DFT results

PBEsol gives the open step along [11-2] on the (111) surface of Al in Fm3̄m (stepped (465) face without reconstruction, monolayer steps, 14.2 Å terrace width, 8-coordinate Al atom counting bonds up to 3.41 Å) an outward displacement from the bulk site (normal to the vicinal surface) of -0.04 Å and a mean change in its bond lengths from the bulk of -0.6 %. HSE06 gives an O vacancy (charge +1; the missing O was bonded to 2 In and 2 Zn; nearest metals Zn at 2.2 Å, In at 2.2 Å, In at 2.3 Å, Zn at 2.5 Å and Zn at 3.5 Å) in amorphous In-Ga-Zn oxide (In:Ga:Zn = 2:1:1) (remark: not checked against measurements; a learned potential made the glass; it may ionize in a larger cell) an energy relative to the mean of the two neighbouring charge states (positive if this form is never stable) of 1.17 eV. ωB97X-D3(BJ) predicts that gaseous PtH(CH3)2Cl(CO)2 has a dipole moment of 4.47 D. harmonic transition-state theory on rev-vdW-DF2 gives the elementary step Al(CH₃)₂Cl₂* + CoCl* → Al(CH₃)Cl₂* + Co(CH₃)Cl* on Al/Co-terminated CoAl(110) (remark: this method missed its lab check on barriers; further bonds break past the saddle) a log10 of the backward rate constant in s⁻¹ (300 °C, per site at unit coverages) of 10.7.